DFT results

PBEsol ΔSCF on r2SCAN geometries predicts that N on S's site next to Re on Mo's site in 2H-MoS2 (P63/mmc) (2H polytype, at the measured lattice, charge 0, atom: Mo with 1 N at 2.03 Å and 5 S at 2.41 to 2.42 Å, 2.0 Å from the defect) (remark: such values missed their lab check, which had only other elements) has a Mo 3d core-level shift relative to the perfect crystal of 0.10 eV.